DFT results

Task: estimate the r2SCAN with HSE06 band edges result for O-site F in Sc2O2S (space group P6_3/mmc) (optimal growth conditions for forming the defect) (remark: further charges may be stable).
Answer: formation energy with Fermi level in mid gap -0.40 eV